When Ga5P2AsSb2 [R3m] is calculated with PET-MAD-S 1.6 (machine-learned potential), the bulk modulus B is 62 GPa.
When NbS [P-6m2] (biaxially strained by +1% in the (10-10) plane) is calculated with rev-vdW-DF2, the density of states within about 0.2 eV of the Fermi energy is 0.647 states/eV per atom, the mean carrier speed at the Fermi energy is 5.543 10⁵ m/s, the strain energy is 3.416 meV atom⁻¹ and the average in-plane stress (tensile positive) is 3.395 GPa.
When Cl$_{6}$InSeTl [I-4] is calculated with PET-MAD-S 1.6 (machine-learned potential), the V/N is 27.0 Å³/atom.
When Pb$_{4}$Se$_{2}$SnTe$_{3}$ [R3m] is calculated with r2SCAN, the a is 4.496 Å, the cell parameter along the c axis is 55.04 Å, the mass density is 7.694 g/cc, the average nearest-neighbor distance is 3.151 Å, the minimum distance from Sn to its nearest neighbors is 3.164 Å and the largest Sn–ligand distance in the first coordination shell is 3.190 Å.
We ran optPBE-vdW on PtNO2F6 [Cmmm] (at 4.5 GPa) and found that its calculated electronic band gap is 0.00 eV.
When CaF$_{2}$ [Fm-3m] (+2.25% shear deformation between [110] and [001]) is calculated with PBEsol, the strain energy is 0.688 meV atom⁻¹ and the shear stress is 0.738 GPa.
When SSe$_{3}$Sn$_{2}$ [Pmn2$_{1}$] is calculated with rev-vdW-DF2, the enthalpy of formation is -0.34 eV/atom.
When Nb$_{3}$Ta$_{2}$Zr [P4/mmm] is calculated with HSE06, the enthalpy of formation is 0.07 eV/atom.